First-principles data

gas-phase dissociative ionization e⁻ + Zr(SMe)4 → Zr(SMe)3⁺ (rearranged) + SMe + 2 e⁻; B2GP-PLYP-D3(BJ)//ωB97X-D3(BJ) (remark: not checked against measurements); thermodynamic threshold (T = 0 K): 10.00 eV
clean copper (111) surface, inhibitor layer of 1-hexyne (bound by BuCCH → C6H9* + ½ H2), surface cell area 1.48 nm²; optB88-vdW//r2SCAN+rVV10 (remark: r2SCAN+rVV10 missed its lab check on layers' densities and losses); saturation uptake per unit area, until sites run out or further molecules gain over 0.8 eV less than the first: 6.1 molecules per nm²
reaction Ru(hfac)* → Ru(CF3C(O)CC(CF3)O)* + H* on Ru(0001), hfac: hexafluoroacetylacetonate; optB88-vdW//rev-vdW-DF2 (remark: this method puts whole depositions too far uphill); ΔrE for separately adsorbed species: -0.11 eV
MoF adsorbed on Si-terminated tetragonal MoSi2(112) precovered with 12.1 F per nm², 1.24 nm² cell; r2SCAN+rVV10//rev-vdW-DF2 (remark: the same calculation in rev-vdW-DF2 missed its lab check on clean surfaces; the surface itself rearranges; may include a further rebuilding of the surface); E_form (ref. Mo(s), HF(g), H₂(g)): -0.44 eV
the reaction SiHN(CH3)2* → N(CH3)2* + SiH* on Si-terminated Mo5Si3(110); harmonic transition-state theory on RPBE//rev-vdW-DF2; log10(kf/s⁻¹) at 200 °C: 0.1; log10(kf/s⁻¹) at 300 °C: 2.2; log10(kf/s⁻¹) at 400 °C: 3.7; base-10 logarithm of the per-site reverse rate constant in s⁻¹ at 300 °C and unit coverages: 3.5
OH- and NH-terminated β-Si₃N₄(0001) (6.0 OH/nm², 6.0 NH/nm²), reaction O-H* + Ru(acac)2(CO)2 → O-Ru(acac)(CO)2* + Hacac (Ru(acac)2(CO)2 = bis(acetylacetonato)dicarbonylruthenium), surface cell area 1.50 nm²; optB88-vdW//r2SCAN+rVV10 (remark: r2SCAN+rVV10 missed its lab check on barriers; the saddle may be that of another motion; the slab has a lower form); activation barrier from the adsorbed state: 1.13 eV; transition-state energy referenced to the reactants at infinite separation: 0.05 eV
gas-phase abstraction Ru(PhEt)(chd) + CH3 → Ru(cyclo[C(CHCH3)CHCHCHCHCH])(chd) + CH4, PhEt: ethylbenzene, chd: 1,3-cyclohexadiene; ωB97M-V//ωB97X-D3(BJ) (remark: this method missed its lab check on activation energies); Δ‡H at 298 K (doublet PES, referenced to separated reactants): 39.8 kJ/mol
polar orthorhombic ZrO₂ (space group 29) with cation-site Sr at 3.12% and compensating O vacancies on 1.56% of the O sublattice, uniform switching through the tetragonal structure, (001) film, ε_biax = -1%, one quasirandom Zr₃₁SrO₆₃ cell; r2SCAN+rVV10 (remark: this method missed its lab check; real films switch at far lower fields); intrinsic coercive field from the maximum slope of the switching path, forward: 8.6 MV/cm; intrinsic Ec from the steepest slope of the path (backward): 4.3 MV/cm
rocksalt scandium monosulphide (Fm-3m), at the r2SCAN equilibrium geometry; hybrid DFT (HSE06); average Fermi velocity: 9.33 ×10⁵ m/s
gaseous AlH(nPr), name: hydrido(propyl)aluminium; B2GP-PLYP-D3(BJ)//ωB97X-D3(BJ); IP_ad: 6.24 eV
the aqueous cleavage of the Si-N bond of Si(NHSiH3)2F-NHSiH3 (a cluster model of silicon nitride) by OH⁻, 3 further explicit waters, etchant at 1 mol/L, associative path; LC-ωPBE-D3(BJ)/SMD//B3LYP-D4 (remark: this method missed its lab check; in ωB97M-V/SMD it lies below a neighboring minimum, so is no barrier from that side); TS2 free energy referenced to the free reactants (H-transfer step, T = 25 °C): 22.2 kJ/mol
m-zirconium(IV) oxide, zirconium interstitial, q = +2; DFT (r2SCAN) (remark: such values missed their lab check); O 1s BE shift vs. the defect-free crystal in the initial-state approximation (single atom 2.1 Å from the defect centre, 3rd highest in value of 3 environments at this distance): 0.48 eV; O 1s BE shift vs. defect-free bulk in the initial-state approximation (single atom 2.1 Å from the defect centre, 2nd highest in value of 3 environments at this distance): 0.75 eV; oxygen 1s initial-state core-level shift (CLS) in binding energy with respect to the pristine crystal, for the one atom with the highest value among 3 inequivalent types 2.1 Å from the center of the defect: 0.87 eV; oxygen 1s initial-state core-level shift (CLS) in binding energy with respect to the pristine crystal, for the one atom with the lower value among 2 inequivalent types 2.2 Å from the center of the defect: 0.58 eV; O 1s BE shift vs. defect-free bulk in the initial-state approximation (single atom 2.2 Å from the defect centre, higher-valued of 2 environments at this distance): 0.79 eV; oxygen 1s initial-state core-level shift (CLS) in binding energy with respect to the pristine crystal, for the one atom with the lower value among 2 inequivalent types 2.5 Å from the center of the defect: 0.51 eV
8-formula-unit SrTiO₃ perovskite supercell with 4 Ca substituted for Sr, single SQS, (001) film under 0% biaxial strain, space group Pm, pseudocubic axes a ≤ b; DFT (LDA) (remark: not checked against measurements; for one orientation of the dopants); a-axis length: 3.823 Å; unit cell parameter b: 3.823 Å; lattice parameter c: 3.810 Å; formula-unit volume: 55.67 Å3
gas-phase dissociation GeHMe2Cl → GeHMe2 + Cl; B2GP-PLYP-D3(BJ)//ωB97X-D3(BJ) (remark: not checked against measurements); BDE at 0 K: 4.36 eV
wurtzite GaN with Y on 41.7% of the cation sites, stress-free, one quasi-random Ga28Y20N48 cell, single domain; DFT (r2SCAN) (remark: not checked against measurements); elastic tensor component C11: 211 GPa; elastic tensor component C12: 117 GPa; elastic tensor component C13: 114 GPa; elastic tensor component C33: 184 GPa; elastic tensor component C44: 58 GPa
gas-phase dissociative electron attachment e⁻ + BMe2(OEt) → BMe(OEt)⁻ + CH3; ωB97M-V//ωB97X-D3(BJ) (remark: not checked against measurements); thermodynamic threshold (T = 0 K): 4.24 eV